At the HSE06 level, a Pd dopant on a Ga site (PdGa) in alpha-GaN (charge +1, spin 1, about C3v symmetry, nucleus: Ga with 4 N at 1.93 to 2.00 Å, 3.23 Å from the atom with the most spin, mean of 3 alike) (remark: the isotropic part lacks core polarization) shows an isotropic ⁶⁹Ga hyperfine coupling a of 7.23 MHz and an axial ⁶⁹Ga hyperfine coupling b (A∥ = a + 2b) of 1.17 MHz.